DFT results

1. SnGa4Sb2Te (I-42m), temperature: 900, carriers: electrons, doping: 19: DFT-r2SCAN rate at which polar phonons scatter electrons in the pure crystal at 900 K 17.1 per ps, electrons' deformation potential 8.1 eV, electronic permittivity, as AMSET was given it 15.6